Ni6GaSi (P4/mmm) was studied in r2SCAN meta-GGA, where its E_form equals -0.36 eV/atom.